First-principles data

Within DFT (LDA), Co₆NiPtSi₈ (#146) (remark: doubtful: it includes the strain energy of another functional's geometry) is found to have an energy of mixing from Co3PtSi4 and Co3NiSi4 in the R3 structure of 1.711 meV/atom.